* the aqueous conversion of [WF6(H2O)] (capped trigonal prismatic, singlet) to [WF6] (octahedral, singlet), balanced by liquid water: PBE0-D3(BJ)/SMD//B3LYP-D4 with no outer waters (remark: not checked against measurements) standard Gibbs free energy change at 25 °C -10.2 kJ mol⁻¹
* aqueous conversion of [Cu(C2H3O3)(H2O)4]⁺ (octahedral, doublet, ligand bound by 1 alcohol OH and 1 carboxyl O, protonated at coordinated alcohol O) to [Cu(C2H3O3)(H2O)3]⁺ (square pyramidal, doublet, ligand bound by 1 alcohol OH and 1 carboxyl O, protonated at coordinated alcohol O), balanced by liquid water; ligand, in any protonation state: glycolate: r²SCAN-D4/SMD//B3LYP-D4 with no outer waters (remark: not checked against measurements) standard Gibbs free energy change at 25 °C 0.0 kJ mol⁻¹
* aqueous conversion of [Ce(H2PO4)(OH)(H2O)6]²⁺ (dodecahedral, singlet, ligand bound by 1 phosphoryl O, protonated at phosphoryl O ×2) to [Ce(H2PO4)(OH)(H2O)7]²⁺ (tricapped trigonal prismatic, singlet, ligand bound by 1 phosphoryl O, protonated at phosphoryl O ×2), balanced by liquid water; ligand, in any protonation state: phosphate: r²SCAN-D4/SMD//B3LYP-D4 with no outer waters (remark: not checked against measurements) standard Gibbs free energy change at 25 °C 7.7 kJ mol⁻¹
* aqueous conversion of [Ga(C3H4N2)(OH)(H2O)4]²⁺ (octahedral, singlet, ligand bound by 1 ring N, protonated at ring N) to [Ga(C3H4N2)(OH)(H2O)3]²⁺ (trigonal bipyramidal, singlet, ligand bound by 1 ring N, protonated at ring N), balanced by liquid water; ligand, in any protonation state: pyrazole: PBE0-D3(BJ)/SMD//B3LYP-D4 with no outer waters (remark: not checked against measurements) standard Gibbs free energy change at 25 °C 16.5 kJ mol⁻¹